First-principles data

a regular O atom near the interface of amorphous SiO2 on amorphous InGaZnO4, 5.6 Å into the amorphous SiO2 from interface 2, total charge +1, reaction: among the atoms of O-H, a step that breaks O-H and forms O-H by HISS (remark: one path at one site in one model; a more direct path may be much lower; not checked against measurements) → forward barrier 0.50 eV, reverse barrier 0.05 eV